ωB97M-V//ωB97X-D3(BJ) run on gas-phase dissociation W(iPr)Cl5⁻ → WCl5 + iPr⁻ (remark: not checked against measurements; far from the other functionals) finished: D(0 K) = 4.88 eV
harmonic transition-state theory on rev-vdW-DF2 run on reaction CuCl* + BH2* → Cu* + BH2Cl* on Cu(111) (remark: this method missed its lab check on barriers; the saddle is only one stage's, and another may be higher; DFT didn't follow the whole path) finished: log10 of the forward rate constant in site⁻¹ s⁻¹ at 200 °C and unit coverages = 11.1, log10 of the forward rate constant in site⁻¹ s⁻¹ at 300 °C and unit coverages = 11.3, log10 of the forward rate constant in site⁻¹ s⁻¹ at 400 °C and unit coverages = 11.5, log10 of the reverse reaction rate per site in s⁻¹ at unit coverages and 300 °C = 11.7
PBE0-D3(BJ) run on gas-phase reaction Sb(NHtBu)3 → Sb(NHtBu)2 + NHtBu (remark: not checked against measurements) finished: bond-breaking enthalpy at 298 K = 246.1 kJ/mol, ΔS_rxn at 298 K and 1 bar = 206 J/(mol K)
r²SCAN+rVV10 run on polar orthorhombic (Pca21) ZrO2 with Y on 12.5% of the cation sites and compensating vacancies on 3.12% of the O sites, with the dopants clustered on neighbouring sites, stress-free, Zr28Y4O62 cell, single domain, axis 1 the long one and 3 along the polarization as counted from fluorite (remark: not checked against measurements; the polar phase is strongly distorted) finished: piezoelectric modulus d33 = 0.5 pm/V, piezoelectric modulus d31 = 0.3 pm/V, piezoelectric modulus d32 = -2.7 pm/V, piezoelectric modulus d15 = 2.9 pm/V, piezoelectric modulus d24 = 12.5 pm/V, film piezoelectric modulus d33,f under substrate clamping, along c = -0.42 pm/V
optB86b-vdW on r²SCAN geometries run on tantalum nitride (space group P-6m2), Al diffusion via vacancies, on Ta's site, paired with a vacancy of Ta (remark: not checked against measurements; a structure wasn't relaxed in its final electronic state) finished: Eb(solute–vacancy), with Eb > 0 for attraction = 0.54 eV
LAK run on calcium disilicide (space group I41/amd), r2SCAN structure finished: Fermi velocity averaged over the Fermi surface = 7.67 ×10⁵ m/s
rev-vdW-DF2 run on CH3N(CH3)CH2CN(CH3)CH3 adsorbed on Al/Ni-terminated NiAl(110) finished: shortest adsorbate-to-substrate N–Al bond distance = 2.10 Å, shortest adsorbate-to-substrate C–Ni bond distance = 1.97 Å, shortest adsorbate-to-substrate C–Al bond distance = 2.06 Å, maximum C-N bond length within the adsorbate = 1.53 Å, internal C-C bond length of the adsorbate = 1.53 Å
LAK on r²SCAN geometries run on non-crystalline In-Ga oxide of metal composition In:Ga = 3:1, Ga atom (neighbours O at 1.86, 1.89 and 1.89 Å; H at 1.53 Å; nearest metal In at 3.00 Å; 1.53 Å from the defect) at an O vacancy holding two H (charge 0; as two H on metals; the missing O was bonded to 1 In and 2 Ga; nearest metals Ga at 1.8 Å, In at 2.2 Å, Ga at 2.5 Å, Ga at 2.9 Å and Ga at 3.5 Å) (remark: such values missed their lab check; a learned potential made the glass) finished: NQCC C_Q for Ga-71 = -33.4 MHz, quadrupolar asymmetry parameter ηQ = 0.24